HSE06 gives a Rh dopant on a Si site (Rh_Si) in 4H-carborundum in P6_3mc, No. 186 (lowest formation energy configuration for each q) (remark: not checked against measurements) a V_rel (q = -1, EF = VBM) of 6.2 Å3, a relaxation volume for q = -1, EF at the CBM of 5.8 Å3, a formation energy shift per percent of tensile biaxial (001) strain, q = -1, at EF = EV of -97 meV/%, a rate of change of the formation energy with uniaxial-stress tensile strain along [100], q = -1, Fermi energy at the valence band edge, lowest value over orientations of -82 meV/% and a max ∂E_form/∂ε for [100] uniaxial stress, tension positive, maximum taken over orientations, charge state q = -1, εF = VBM of -17 meV/%.